Simulation summary

Within r2SCAN, SrCd2P2 in P-3m1 is found to have a r2SCAN high-frequency relative permittivity of 9.64.